Crystal, Symmetry, Case, Theory, Remark, ΔH_f (E_F = E_VBM + E_g/2) [eV]
cubic ordered Cd0.75Zn0.25S, "P-43m, no. 215", "Mn substitutional on Zn, at the defect's most favorable μ limit", r2SCAN with HSE06 band edges, -, 0.00
tetragonal tungsten(VI) oxide, "P-421m, no. 113", "Nb substitutional on W, at the defect's most favorable μ limit", r2SCAN with HSE06 band edges, "The perfect crystal gains by a distortion that a defect or a carrier set off in another calculation, so it is probably unstable at 0 K, and these numbers are for the undistorted form", 1.20
rhombohedral ordered Sn0.125Ge0.875Te, "R3m, no. 160", "Ge vacancy defect, 3a site, fractional coordinates 0, 0, 0.5, growth limit where the defect forms most readily", r2SCAN+rVV10 with HSE06 band edges, "Its formation energy is below zero at every Fermi level, so either the crystal takes up this defect in bulk, or a competing phase that would limit it isn't listed", -0.83
SrCaSn, Pnma, "interstitial Sr, in the growth that favours it most", r2SCAN with HSE06 band edges, further charges may be stable, 2.01
C, Fd-3m, "Bi on C's site, in the growth that favours it most", r2SCAN with HSE06 band edges, -, 18.88
triclinic lanthanum disilicate, "P1, no. 1", "As substitutional on Si, 1a site, fractional coordinates 0.46, 0.87, 0.05, growth limit where the defect forms most readily", r2SCAN with HSE06 band edges, -, 0.61
baddeleyite-type titania, "P21/c, no. 14", "vanadium substitutional on Ti, at the defect's most favorable μ limit", r2SCAN with HSE06 band edges, -, 0.34
Ag2W2O7, P-1, "W vacancy, site 2i at 0.23 0.25 0.72, in equilibrium with the phases into which the crystal would decompose", r2SCAN with HSE06 band edges, -, 3.28
tetragonal titanium tin oxide (TiSnO4), "I41md, no. 109", "Ti interstitial, at the defect's most favorable μ limit", r2SCAN with HSE06 band edges, further charges may be stable, -1.85
orthorhombic SnZnAsP, "I212121, no. 24", "Mn substitutional on Sn, at the defect's most favorable μ limit", r2SCAN with HSE06 band edges, further charges may be stable, 1.20
orthorhombic magnesium tantalate, "Pbcn, no. 60", "W substitutional on Ta, at the defect's most favorable μ limit", r2SCAN with HSE06 band edges, -, -0.51
Ba2YTaO6, I4/m, "W on Ta's site, in the growth that favours it most", r2SCAN with HSE06 band edges, further charges may be stable, -1.17
orthorhombic scandium niobate, "Pnc2, no. 30", "Mg substitutional on Sc, at the defect's most favorable μ limit", r2SCAN with HSE06 band edges, -, 0.41
monoclinic strontium zirconium oxide (Sr2Zr3O8), "C2/m, no. 12", "Ni substitutional on Zr, 4h site at (0, 0.26, 0.5), under the most favorable growth conditions for the defect", r2SCAN with HSE06 band edges, further charges may be stable, 0.88
orthorhombic Te2SO7, "Pmn21, no. 31", "Nb substitutional on Te, at the defect's most favorable μ limit", r2SCAN+rVV10 with HSE06 band edges, further charges may be stable, 0.84
As2TeSe2, C2/m, "Sn on As's site, site 4i at 0.12 0 0.43, in the growth that favours it most", r2SCAN+rVV10 with HSE06 band edges, -, 0.53
tetragonal LiRb5O2Te, "P4/mmm, no. 123", "F substitutional on O, at the defect's most favorable μ limit", r2SCAN+rVV10 with HSE06 band edges, further charges may be stable, -0.02
trigonal lithium indium molybdenum oxide (LiInMo3O8), "P3m1, no. 156", "Mg substitutional on In, at the defect's most favorable μ limit", r2SCAN with HSE06 band edges, further charges may be stable, 0.55
orthorhombic perovskite TmLaO3, -, "Mg substitutional on Tm, at the defect's most favorable μ limit", r2SCAN with HSE06 band edges, -, -0.49
orthorhombic BTO, "Amm2, no. 38", "K substitutional on Ba, at the defect's most favorable μ limit", r2SCAN with HSE06 band edges, "further charges may be stable; By its imaginary polar vibration the perfect crystal would distort at 0 K, and these numbers are for the undistorted form", 0.14
β-silver metavanadate, "Cm, no. 8", "C substitutional on O, lattice site 2a (0.43 0 0.85), host decomposition products as atomic reservoirs", r2SCAN with HSE06 band edges, -, 5.87
monoclinic Y4BaSi5O17, "P21/m, no. 11", "La substitutional on Ba, at the defect's most favorable μ limit", r2SCAN with HSE06 band edges, further charges may be stable, -0.36
HoTaO4, C2/c, "Co on Ta's site, in the growth that favours it most", r2SCAN with HSE06 band edges, -, 0.77
o-hafnia, "Pca21, no. 29", "Sn substitutional on Hf, at the defect's most favorable μ limit", r2SCAN with HSE06 band edges, further charges may be stable, 0.53
rhombohedral ordered Ga0.25Al1.75O3, "R-3, no. 148", "Mg substitutional on Ga, at the defect's most favorable μ limit", r2SCAN with HSE06 band edges, further charges may be stable, -0.09
monoclinic Ti3O3N2, "Cm, no. 8", "Mn substitutional on Ti, lattice site 2a (0.73 0 0.89), host decomposition products as atomic reservoirs", r2SCAN with HSE06 band edges, further charges may be stable, 1.02
Ba7Zr(BO3)6, R-3, "K on Ba's site, site 18f at 0.04 0.47 0.31, in the growth that favours it most", r2SCAN with HSE06 band edges, further charges may be stable, -0.30
Mg2HfO4, C2/m, "Al on Hf's site, in the growth that favours it most", r2SCAN with HSE06 band edges, further charges may be stable, 1.00
LuBi3O6, R-3, "Bi on Lu's site, site 3a at 0 0 0, in the growth that favours it most", r2SCAN with HSE06 band edges, further charges may be stable, 0.47
ferroelectric LN, -, "Fe substitutional on Nb, at the defect's most favorable μ limit", r2SCAN with HSE06 band edges, further charges may be stable, 1.58
double perovskite barium indium niobate, -, "Mg substitutional on In, at the defect's most favorable μ limit", r2SCAN with HSE06 band edges, -, -0.52
beta-tantalum oxynitride, -, "O on the N site, at the defect's most favorable μ limit", r2SCAN with HSE06 band edges, further charges may be stable, -1.06